crystal  case  method  remark  transition-state N–N bond length for the bond being broken [Å]  absolute value of the transition-state imaginary frequency, frozen slab [cm-1]  net Bader charge of the adsorbate at the transition state [e]  ZPE correction to the forward barrier [eV]
the reaction (CH3)2NNH2* → N(CH3)2* + NH2* on Ru(0001) precovered with 2.9 tmm per nm²  1.02 nm² cell, tmm: trimethylenemethane  rev-vdW-DF2  -  1.92  342  -0.16  -0.08
N2H4* → 2 NH2* on acac-precovered Mo(321) (1.8 acac/nm²)  1.67 nm² cell, acac: acetylacetonate  rev-vdW-DF2  the layer has a lower arrangement that the search missed  1.68  540  -0.13  -0.09